{"compound": "NiAs-type MgTe", "space_group": "P63/mmc", "system": "+4.5% shear strain between [1-100] and [11-20]", "experiment": "unstrained MgTe (β, wurtzite, P63mc): static permittivity 6.1", "method": "r2SCAN+D3(BJ)-ATM", "ε(0)": 17.7}
{"compound": "ScZnRhO4", "space_group": "Imma, #74", "system": "(100) biaxial strain, ε = -0.75%", "method": "DFT (PBEsol)", "remark": "doubtful", "ε(0)": 15.6}
{"compound": "Lu2VAsO8", "space_group": "I-4m2", "method": "DFT (PBEsol)", "ε(0)": 10.8}
{"compound": "Be3ZnS3Se", "space_group": "P3m1, #156", "method": "DFT (PBEsol)", "ε(0)": 7.8}
{"compound": "Mg2In3GaO8", "space_group": "R-3m, #166", "system": "-3.6% equibiaxial strain in (11-20), other strain components zero", "method": "DFT (PBEsol)", "ε(0)": 9.0}
{"compound": "LaSeO3Cl", "space_group": "P21/m, #11", "method": "DFT (PBEsol)", "ε(0)": 9.4}
{"compound": "CsHO", "space_group": "Cmc21", "method": "DFT (r2SCAN)", "ε(0)": 11.7}
{"compound": "Cd2Zn3Se5", "space_group": "R3m", "method": "DFT (PBEsol)", "remark": "doubtful", "ε(0)": 10.9}